Crystal & Space group & System & Method & Result & expt. \\
\hline
In$_2$AlGaS$_6$ & P1 & - & PBE0@PBE & theoretical VBM–CBM gap 3.26 eV & - \\
HgCdSeTe & Pmm2 & (010) plane strained biaxially by -3% & Stillinger-Weber (force field) & energy relative to the unstrained structure 14.45 meV/atom; mean in-plane normal stress in the tension-positive convention -2.518 GPa & - \\
Pb2AlNbO6 & P4/mmm & - & GGA-PBEsol & theoretical direct band gap 0.756 eV & - \\
rock-salt calcium oxide & Fm-3m & at 12 GPa & PW91 & theoretical direct band gap 4.024 eV & CaO (NaCl structure, Fm-3m) at ambient pressure: smallest direct gap 6.88 eV (2 K, at X) \\
NbSi$_5$C$_5$Sn & Pm & - & GGA-PBEsol & volume per atom 13.6 Å³ per atom & - \\
theta-alumina & - & biaxially strained by -3% in the (001) plane, cell otherwise fixed & GGA-PBEsol & electron effective mass 0.40 m_0 & - \\
ScNbB$_2$ & Pmc2$_1$ & - & GGA-PBEsol & volume per atom 12.0 Å³ per atom & - \\
forsterite (magnesium orthosilicate) & Pnma & - & HSE06@PBE & theoretical direct band gap 6.725 eV & band gap 8.7 eV (forsterite, 300 K, normal-incidence specular reflectance) \\